Formula  Symmetry  Theory  Result
cesium sodium lanthanum antimonide Cs2NaLaSb2  P-4m2  r²SCAN  ρ 4.26 g/cm^3; formation energy with respect to competing phases -12 meV per atom; atomization energy per atom 2.81 eV/atom
N2S3Cl2  P21  r2SCAN+D4  ρ 2.05 g/cm^3; formation energy with respect to competing phases 335 meV per atom
europium molybdenum oxide Eu2MoO6  I-42m  r²SCAN  ρ 6.10 g/cm^3; atomization energy per atom 5.73 eV/atom
intermetallic MgTiPd2  Fm-3m  PBE  ρ 7.39 g/cm^3; formation energy with respect to competing phases 27 meV per atom; atomization energy per atom 4.16 eV/atom; electronic DOS g(EF) 0.86 per eV per atom